tantalum mononitride (TaN) in P-62m, vacancy-assisted Pt migration, on Ta's site, paired with a vacancy of Ta; PBEsol on r2SCAN geometries (remark: not checked against measurements; may not be converged with the cell's size); solute-vacancy binding energy (positive if they attract) -0.02 eV